Computed values

Q: What does DFT-PBEsol give for Nb5MoSn2 in P-4m2?
A: The DOS near EF (about ±0.4 eV) is 1.007 states/eV per atom.